DFT results

According to r²SCAN, tetragonal Sr₂TiO₃F₂ [P4/nmm] (300 K) has a median speed of the phonons responsible for heat conduction along the easiest heat-flow direction of 2.3 km s⁻¹ and a median τph (heat carriers, highest-κ direction) of 1.7 ps.
According to r²SCAN, Fe6Ga5 [C2/m] (at 600 K) (remark: metallic, and in good metals electrons carry most of the heat; the lattice part leaves out scattering by electrons, so may be too high) has a phononic part of the thermal conductivity for heat flow along the crystallographic a axis of 1.6 W/(m·K), a κL along b of 1.3 W/(m·K) and a c-axis lattice thermal conductivity of 1.3 W/(m·K).